LiSrAs in P63/mmc
functional: r²SCAN
cell parameter a: 4.480 angstrom
c: 8.189 angstrom
density: 3.954 g/cc
average distance from each atom to its closest neighbor: 2.824 angstrom